Simulation summary

[hybrid DFT (HSE06)] CsPrCdTe3 (space group Cmcm) (remark: 4f moments left out): net spin moment = 0.00 μ_B/atom
[DFT (r2SCAN)] palladium(II) selenide (space group P42/m): net spin moment = 0.00 μ_B/atom
[DFT (r2SCAN)] intermetallic Pt2SnBi (space group P-6m2): net spin moment = 0.00 μ_B/atom
[DFT (r2SCAN)] Li6UPd12 (space group R-3) (remark: the magnetic order is undecided): net spin moment = 0.00 μ_B/atom
[r²SCAN+rVV10] AgCd2GaTe4 (silver cadmium gallium telluride) (space group I-42m): net spin moment = 0.00 μ_B/atom
[r²SCAN+U] chromium(II) orthosilicate (space group Fddd): net spin moment = 0.00 μ_B/atom
[r²SCAN+D4] anti-CdI2-type tantalum hemicarbide: net spin moment = 0.00 μ_B/atom
[rev-vdW-DF2] Ag2InAlTe4 (space group I-4): net spin moment = 0.00 μ_B/atom
[r²SCAN0] zinc aluminate (space group R-3): net spin moment = 0.00 μ_B/atom
[DFT (r2SCAN)] NaGaSi2O6 (space group C2/c): net spin moment = 0.00 μ_B/atom
[r²SCANh] Zn2BeO3 (zinc beryllium oxide) (space group Cmc21): net spin moment = 0.00 μ_B/atom
[r²SCAN+rVV10] Mg3Ga2Se6 (magnesium gallium selenide) (space group R3): net spin moment = 0.00 μ_B/atom
[DFT (r2SCAN)] intermetallic Nb2Ru3Cd (space group P-3m1): net spin moment = 0.00 μ_B/atom
[DFT (r2SCAN)] intermetallic ThNiAg (space group Cmcm): net spin moment = 0.00 μ_B/atom
[r²SCAN+U] Ti2VO5 (titanium vanadium oxide) (space group Cmcm): net spin moment = 0.38 μ_B/atom
[DFT (r2SCAN)] intermetallic Zr2Ni3 (space group Fdd2): net spin moment = 0.00 μ_B/atom